First-principles data

Task: estimate the r2SCAN meta-GGA result for cesium lithium chromate (CsLiCrO4) (#216).
Answer: bulk modulus 39 GPa

Task: estimate the r²SCAN+U result for Na5Fe3As2O10 (#1).
Answer: bulk modulus 91 GPa

Task: estimate the r2SCAN meta-GGA result for PdIrO4 (#10).
Answer: bulk modulus 199 GPa

Task: estimate the r²SCAN+U result for CaV4O10 (#25).
Answer: bulk modulus 61 GPa